compound  symmetry  case  method  ΔHf (EF = E_VBM + Eg/2) [eV]
orthorhombic Sr2ZnO3  Pnma  antisite zinc on the strontium sublattice (Zn_Sr), Wyckoff position 4c at (0.22, 0.25, 0.95), growth conditions giving the defect its lowest formation energy  r²SCAN with HSE06 band edges  1.31
monoclinic BaMoO4 (barium molybdate)  P21/m  cobalt dopant on a molybdenum site (Co_Mo), under the most favorable growth conditions for the defect  r²SCAN with HSE06 band edges  2.90